compound; symmetry; theory; result
Na2CuPt2O6; C2/m; r2SCAN meta-GGA; "shortest Cu–O bond length 1.95 angstrom; shortest Pt–O bond length 2.01 angstrom; shortest Na–O bond length 2.36 angstrom"
tetragonal WCoNi2; I-4m2; r2SCAN meta-GGA; product of resistivity and electron mean free path along the least favourable axis 15.1 ×10⁻¹⁶ Ω m²
tetragonal Rb2CaEuP2; P-4m2; r2SCAN+rVV10; "Rb 4p orbital occupancy per atom 6.0; VBM-referenced center of mass of the occupied Rb 4p partial DOS -13.33 eV; Eu 5d orbital occupancy per atom 1.7; Eu 4f orbital occupancy per atom 6.9; VBM-referenced center of mass of the occupied Eu 4f partial DOS -0.03 eV; P 3p orbital occupancy per atom 4.5"
C18H18Bi2Br6S4; P-1; r2SCAN+rVV10; "hole density-of-states effective mass 8.0 mₑ; effective valence band density of states (300 K) 5.7e+20 per cm³; energy separation between the two highest valence bands 0.35 eV"